rVV10 gives the (0001) surface of CoAl3 (P63/mmc) (15.0 Å film) (remark: doubtful: it includes the strain energy of another functional's geometry) a surface energy of 1.62 J/m².
DFT-HSE06 gives the (100) surface of HfZrZn4 (Immm) (6.4 Å film) (remark: doubtful: it includes the strain energy of another functional's geometry) a surface energy of 1.75 J/m².
DFT-PBEsol gives the rhombohedral AuCoO₂(112̄0) surface (R3̄m) (film 10.0 angstroms in thickness) (remark: doubtful) a surface energy of 1.46 J/m².
HISS predicts that the (010) surface of AgInTiS3 (Cmcm) (15.1 Å film) (remark: doubtful: it includes the strain energy of another functional's geometry) has a surface energy of 0.38 J/m².
LDA+U gives the triclinic CuO₄Sr(001) surface (P1̄) (film 6.1 angstroms in thickness) (remark: doubtful: it includes the strain energy of another functional's geometry) a surface energy of 0.88 J/m².
DFT-r2SCAN gives the monoclinic Ni₂Pd₃(010) surface (C2/c) (film 13.1 angstroms in thickness) a surface energy of 1.91 J/m².
DFT (LDA) gives the tetragonal CoNbTi₂(110) surface (P4/mmm) (film 4.2 angstroms in thickness) (remark: doubtful: it includes the strain energy of another functional's geometry) a surface energy of 2.35 J/m².
DFT-PBEsol predicts that the cubic CrW₃(110) surface (Fm3̄m) (film 8.7 angstroms in thickness) has a surface energy of 3.52 J/m².
DFT-r2SCAN gives the tetragonal AuRh₂Zr₂(100) surface (P4/mbm) (film 7.3 angstroms in thickness) (remark: doubtful: the cells may differ in a second way, such as a distortion that only some of them made, so their differences needn't come from the stated change) a surface energy of 1.92 J/m².
SevenNet-0 (machine-learned potential) predicts that the cubic Fe₂GaNi(110) surface (F4̄3m) (film 8.0 angstroms in thickness) has a surface energy of 1.59 J/m².
OFR2 predicts that the orthorhombic AlMg₅Pt₆(001) surface (Immm) (film 18.7 angstroms in thickness) (remark: doubtful: it includes the strain energy of another functional's geometry) has a surface energy of 1.57 J/m².
MS-B86bl predicts that the tetragonal LuPb₂(101) surface (I4/mmm) (film 7.3 angstroms in thickness) (remark: doubtful: it includes the strain energy of another functional's geometry) has a surface energy of 0.67 J/m².